Calculated properties

Q: What does PBE0-D3(BJ)/SMD//B3LYP-D4 give for aqueous-phase Si–O bond scission by H₃PO₄ + H₃O⁺ in the SiO₂ model cluster Si(OSiH₃)(OH)F-OSiH₃ (3 further explicit waters, etchant at 1 mol/L, its parts already together, associative path) (remark: this method missed its lab check; the change with temperature is unreliable)?
A: The log10 of the Eyring rate constant per bond (s⁻¹) at 80 °C and 1 M preassociated etchant is 0.9 and the log10 of the Eyring rate constant per bond (s⁻¹) at 160 °C and 1 M preassociated etchant is 0.9.

Q: What does ωB97M-V/C-PCM//B3LYP-D4 give for the rupture of the Si–N linkage of Si(NH₂)₂(OH)-N(SiH₃)₂, a molecular model of silicon nitride, by HF together with HCl in aqueous medium (3 further explicit waters, etchant at 1 mol/L, its parts already together, associative path) (remark: this method missed its lab check; the change with temperature is unreliable; probably overstates the barrier, as another protonated group would leave first; ωB97M-V's Si-N barriers are far below those from measured etch rates)?
A: The log10 of the Eyring rate constant per bond (s⁻¹) at 80 °C and 1 M preassociated etchant is 3.6.

Task: estimate the ωB97M-V/C-PCM//B3LYP-D4 result for aqueous-phase oxidation of the germanium–hydrogen bond of Ge(GeH₃)F₂-H, a cluster representing germanium, by peroxyacetic acid (3 further explicit waters, etchant at 1 mol/L, multistep oxidation) (remark: this method missed its lab check; the change with temperature is unreliable; probably too high, as this functional overestimates saddles with a long O-O bond; ωB97M-V's barriers for Ge and SiGe are far above those from measured etch rates).
Answer: log10 of the per-bond transition state theory rate in s⁻¹ at 80 °C in 1 M etchant -8.1

Q: What does ωB97M-V/C-PCM//B3LYP-D4 give for Si-O bond breaking by H₃PO₄(aq) in SiO₂ modeled as a Si(OH)F₂-OSiH₃ cluster (3 further explicit waters, etchant at 1 mol/L, associative path) (remark: this method missed its lab check; the change with temperature is unreliable)?
A: The log10 of the per-bond transition state theory rate in s⁻¹ at 80 °C in 1 M etchant is 3.5.

Q: What does PBE0-D3(BJ)/SMD//B3LYP-D4 give for the aqueous cleavage of the Si-N bond of SiF3-NHSi(OH)3 (a cluster model of silicon nitride) by acid hydrolysis with H3O⁺ (3 further explicit waters, etchant at 1 mol/L, associative path) (remark: this method missed its lab check; the change with temperature is unreliable; ωB97M-V's Si-N barriers are far below those from measured etch rates)?
A: The log10 of the per-bond transition state theory rate in s⁻¹ at 80 °C in 1 M etchant is 3.1 and the log10 of the per-bond transition state theory rate in s⁻¹ at 160 °C in 1 M etchant is 2.8.

Task: estimate the DLPNO-CCSD(T)/CBS//B3LYP-D4 plus ωB97M-V/SMD solvation result for F⁻ attack on the Si-Si bond of SiH₃-SiH₃ in aqueous solution (silicon cluster model) (6 further explicit waters, etchant at 1 mol/L, associative path) (remark: this method missed its lab check; the change with temperature is unreliable; rough, as its top isn't a saddle).
Answer: log10 of the per-bond transition state theory rate in s⁻¹ at 80 °C in 1 M etchant -1.0

Q: What does r²SCAN-D4/SMD//B3LYP-D4 give for Ge–O bond cleavage in Ge(OH)₃-OGe(OH)₃ (a cluster model of GeO₂) by HF₂⁻ in aqueous solution (6 further explicit waters, etchant at 1 mol/L, associative path) (remark: this method missed its lab check; the change with temperature is unreliable)?
A: The log10 of the per-bond transition state theory rate in s⁻¹ at 80 °C in 1 M etchant is 9.7.

Q: What does LC-ωPBE-D3(BJ)/SMD//B3LYP-D4 give for aqueous-phase rupture of the Ge–Si linkage in GeH(SiH₃)₂-SiH₃, a cluster mimicking SiGe, by HF₂⁻ in the presence of NH₄⁺ (3 further explicit waters, etchant at 1 mol/L, its parts already together, direct path with no adduct) (remark: this method missed its lab check; the change with temperature is unreliable; ωB97M-V's barriers for Ge and SiGe are far above those from measured etch rates)?
A: The log10 of the Eyring rate constant per bond (s⁻¹) at 80 °C and 1 M preassociated etchant is -16.0.

Task: estimate the PBE0-D3(BJ)/SMD//B3LYP-D4 result for aqueous cleavage of the Si-C bond of Si(OH)F₂-CH₂SiH₃ (a cluster model of SiC or SiCO) by two HF molecules (3 further explicit waters, etchant at 1 mol/L, its parts already together, associative path) (remark: this method missed its lab check; the change with temperature is unreliable; B3LYP-D4 and ωB97M-V disagree, so the saddle may be misplaced).
Answer: log10 of the Eyring rate constant per bond (s⁻¹) at 80 °C and 1 M preassociated etchant -9.9

Task: estimate the ωB97M-V/C-PCM//B3LYP-D4 result for the aqueous cleavage of the Zr-N bond of Zr(OH)3-NH2 (a cluster model of the oxidised surface of a nitride of Zr) by acid hydrolysis with H3O⁺ (3 further explicit waters, etchant at 1 mol/L, hydrolysis) (remark: this method missed its lab check; the change with temperature is unreliable; the metal has fewer neighbors than in many solids, so may react far more easily than its film; the metal may hold too few waters; ωB97M-V's barriers on metals are below measured ones).
Answer: log10 of the per-bond transition state theory rate in s⁻¹ at 80 °C in 1 M etchant 4.9 and log10 of the per-bond transition state theory rate in s⁻¹ at 160 °C in 1 M etchant 6.3

Task: estimate the LC-ωPBE-D3(BJ)/SMD//B3LYP-D4 result for the aqueous cleavage of the Sc-N bond of Sc(OH)F(H2O)-NHSc(OH)2(H2O) (a cluster model of ScN) by H3PO4 (3 further explicit waters, etchant at 1 mol/L, a path on which the metal first binds the new group) (remark: this method missed its lab check; the change with temperature is unreliable; the metal has fewer neighbors than in many solids, so may react far more easily than its film; the metal may hold too few waters; ωB97M-V's barriers on metals are below measured ones; forms with a further bridge, which can be much lower, were left out).
Answer: log10 of the per-bond transition state theory rate in s⁻¹ at 80 °C in 1 M etchant 4.8 and log10 of the per-bond transition state theory rate in s⁻¹ at 160 °C in 1 M etchant 6.2

Q: What does ωB97M-V/C-PCM//B3LYP-D4 give for the reaction in which HF, acting with the H₃O⁺ cation, splits the Sn–O bond of SnF₃–OSi(OH)₃ (a cluster model of tin silicate) in water (3 further explicit waters, etchant at 1 mol/L, its parts already together, a path on which the metal first binds the new group) (remark: this method missed its lab check; the change with temperature is unreliable; the metal has fewer neighbors than in many solids, so may react far more easily than its film; the metal may hold too few waters; ωB97M-V's barriers on metals are below measured ones; forms with a further bridge, which can be much lower, were left out)?
A: The log10 of the Eyring rate constant per bond (s⁻¹) at 80 °C and 1 M preassociated etchant is 8.5.

Task: estimate the PBE0-D3(BJ)/SMD//B3LYP-D4 result for the aqueous cleavage of the Si-Si bond of SiH3-SiH3 (a cluster model of silicon) by water (4 further explicit waters, in pure water, associative path) (remark: this method missed its lab check; the change with temperature is unreliable).
Answer: log10 k (Eyring, per bond, k in s⁻¹, 80 °C, pure water) -6.6 and log10 k (Eyring, per bond, k in s⁻¹, 160 °C, pure water) -4.5

Task: estimate the ωB97M-V/C-PCM//B3LYP-D4 result for OH⁻ attack on cluster-modeled low-k organosilicate (Si(CH₃)(OH)₂-OSiH₃) in water with Si-O bond rupture (4 further explicit waters, etchant at 1 mol/L, associative path) (remark: this method missed its lab check; the change with temperature is unreliable).
Answer: log10 of the per-bond transition state theory rate in s⁻¹ at 80 °C in 1 M etchant 3.9

Task: estimate the ωB97M-V/C-PCM//B3LYP-D4 result for breaking of the germanium-oxygen (Ge-O) bond of the SiGe model cluster GeH(SiH₃)₂-OH by OH⁻ in water (3 further explicit waters, etchant at 1 mol/L, associative path) (remark: this method missed its lab check; the change with temperature is unreliable).
Answer: log10 of the per-bond transition state theory rate in s⁻¹ at 80 °C in 1 M etchant 6.3

Task: estimate the ωB97M-V/C-PCM//B3LYP-D4 result for the aqueous cleavage of the Si-C bond of SiF3-C2H5 (a cluster model of a low-k film, as made or after a plasma) by water (3 further explicit waters, in pure water, associative path) (remark: this method missed its lab check; the change with temperature is unreliable).
Answer: log10 k (Eyring, per bond, k in s⁻¹, 80 °C, pure water) -11.7 and log10 k (Eyring, per bond, k in s⁻¹, 160 °C, pure water) -8.7

Task: estimate the r²SCAN-D4/SMD//B3LYP-D4 result for Ge-Si bond breaking by HF(aq) in SiGe modeled as a Ge(OH)F₂-SiH₃ cluster (3 further explicit waters, etchant at 1 mol/L, associative path) (remark: this method missed its lab check; the change with temperature is unreliable; ωB97M-V's barriers for Ge and SiGe are far above those from measured etch rates).
Answer: log10 of the per-bond transition state theory rate in s⁻¹ at 80 °C in 1 M etchant -13.1

Task: estimate the ωB97M-V/C-PCM//B3LYP-D4 result for Ti–N bond scission in Ti(OH)₃-NH₂ (oxidized Ti nitride surface cluster) by aqueous H₂O₂ with retention of the O–O bond (3 further explicit waters, etchant at 1 mol/L, a path on which the metal first binds the new group) (remark: this method missed its lab check; the change with temperature is unreliable; the metal has fewer neighbors than in many solids, so may react far more easily than its film; the metal may hold too few waters; ωB97M-V's barriers on metals are below measured ones).
Answer: log10 of the per-bond transition state theory rate in s⁻¹ at 80 °C in 1 M etchant 7.6

Q: What does ωB97M-V/C-PCM//B3LYP-D4 give for the SiH₂-Si bond along an edge of a ten-atom silicon cage with H caps, as on Si(100), under aqueous H₂O₂/HF oxidation (3 further explicit waters, etchant at 1 mol/L, its parts already together, one-step oxidation) (remark: this method missed its lab check; the change with temperature is unreliable)?
A: The log10 of the Eyring rate constant per bond (s⁻¹) at 80 °C and 1 M preassociated etchant is -8.9.

Q: What does PBE0-D3(BJ)/SMD//B3LYP-D4 give for Ge–O bond cleavage in Ge(OGeH₃)₂(OH)-OGeH₃ (a cluster model of GeO₂) by HF₂⁻ in aqueous solution (3 further explicit waters, etchant at 1 mol/L, associative path) (remark: this method missed its lab check; the change with temperature is unreliable)?
A: The log10 of the per-bond transition state theory rate in s⁻¹ at 80 °C in 1 M etchant is 4.7.

Q: What does PBE0-D3(BJ)/SMD//B3LYP-D4 give for the aqueous oxidation of the Si-Si bond of Si(OH)3-SiH2PH2 (a cluster model of phosphorus-doped silicon) by peracetic acid (3 further explicit waters, etchant at 1 mol/L, multistep oxidation) (remark: this method missed its lab check; the change with temperature is unreliable)?
A: The log10 of the per-bond transition state theory rate in s⁻¹ at 80 °C in 1 M etchant is 0.0.

Task: estimate the ωB97M-V/C-PCM//B3LYP-D4 result for the oxidative attack of H₂O₂ on the Al–As bond of the AlCl₂(H₂O)–AsH₂ cluster model of AlAs in water (3 further explicit waters, etchant at 1 mol/L, multistep oxidation) (remark: this method missed its lab check; the change with temperature is unreliable; B3LYP-D4 and ωB97M-V disagree, so the saddle may be misplaced; probably too high, as this functional overestimates saddles with a long O-O bond; the metal has fewer neighbors than in many solids, so may react far more easily than its film; the metal may hold too few waters; ωB97M-V's barriers on metals are below measured ones).
Answer: log10 of the per-bond transition state theory rate in s⁻¹ at 80 °C in 1 M etchant -0.6

Q: What does ωB97M-V/C-PCM//B3LYP-D4 give for the rupture of the Si–N linkage of Si(OH)₂F-NHSiH₃, a molecular model of silicon nitride, by HF together with H₃PO₄ in aqueous medium (3 further explicit waters, etchant at 1 mol/L, its parts already together, associative path) (remark: this method missed its lab check; the change with temperature is unreliable; ωB97M-V's Si-N barriers are far below those from measured etch rates)?
A: The log10 of the Eyring rate constant per bond (s⁻¹) at 80 °C and 1 M preassociated etchant is 2.5 and the log10 of the Eyring rate constant per bond (s⁻¹) at 160 °C and 1 M preassociated etchant is 2.2.

Task: estimate the ωB97M-V/SMD//B3LYP-D4 result for the aqueous cleavage of the Al-N bond of Al(OH)2(H2O)-NHAl(OH)2(H2O) (a cluster model of AlN) by NH2OH (by its O) (3 further explicit waters, etchant at 1 mol/L, a path on which the metal first binds the new group) (remark: this method missed its lab check; the change with temperature is unreliable; the metal has fewer neighbors than in many solids, so may react far more easily than its film; the metal may hold too few waters; ωB97M-V's barriers on metals are below measured ones; forms with a further bridge, which can be much lower, were left out).
Answer: log10 of the per-bond transition state theory rate in s⁻¹ at 80 °C in 1 M etchant 3.8